[r²SCAN] Sc5GeNb18S36 (space group P312): magnetic moment = 0.00 μB/atom
[r²SCAN] Bi2 Fe4 Si1 (space group I4/mcm, no. 140): magnetic moment = 1.42 μB/atom
[r2SCAN+rVV10] ordered BeSn0.5Si0.5As2 (space group C2, no. 5): magnetic moment = 0.00 μB/atom
[r2SCAN+U] Ba3 Fe1 Mo2 O12 (space group C2/c, no. 15): magnetic moment = 0.00 μB/atom
[r²SCAN] Ga1 O10 Ti4 Tl1 (space group I4/m, no. 87): magnetic moment = 0.00 μB/atom
[r²SCAN] BaSr2RhPd2B3N3 (space group P-4m2): magnetic moment = 0.00 μB/atom
[r2SCANh] Ba12MoSn4P11 (space group P1) (remark: the magnetic order is undecided): magnetic moment = 0.11 μB/atom
[r²SCAN] Ni2 Pt1 (space group P4/mmm, no. 123) (remark: the magnetic order is undecided): magnetic moment = 0.61 μB/atom
[r²SCAN] Hf8 N1 (space group Pnnm, no. 58): magnetic moment = 0.00 μB/atom
[r2SCAN+rVV10] AgAuSc2O4 (space group P2/c): magnetic moment = 0.00 μB/atom
[r2SCAN+rVV10] In3 S6 Sb1 (space group P2_1/m, no. 11): magnetic moment = 0.00 μB/atom
[r²SCAN] Ti2Fe3Al (space group P63/mmc): magnetic moment = 0.59 μB/atom